Calculated properties

- BaSrH3I (C2/m): GLLB-SC (remark: doubtful) hole mass (harmonic mean over directions) 0.558 m_e
- SrCa<sub>2</sub>Te<sub>2</sub>Se (C2/m, monoclinic): mBEEF hole mass (harmonic mean over directions) 0.445 m_e
- CsYTe<sub>2</sub> (R3m, rhombohedral): optB88-vdW hole mass (harmonic mean over directions) 0.453 m_e
- CsAgO<sub>2</sub> (Pmmm, orthorhombic): SCAN hole mass (harmonic mean over directions) 1.922 m_e
- CsRbHgO2 (I4mm): r2SCAN (remark: doubtful) hole mass (harmonic mean over directions) 1.877 m_e
- YInO3 (Pnma): PBEsol hole mass (harmonic mean over directions) 1.188 m_e, shear modulus (Hill average) 57.90 GPa, Young's modulus (Hill average) 154.7 GPa, highest zone-centre vibration of the computed cell 613.5 cm⁻¹, Poisson's ratio (Hill average) 0.336, longitudinal speed of sound in a polycrystal 5.997 km/s
- CsTlTe (P3m1): AK13 hole mass (harmonic mean over directions) 1.776 m_e
- BSiPN<sub>4</sub> (R3, rhombohedral): r2SCAN+rVV10 hole mass (harmonic mean over directions) 1.159 m_e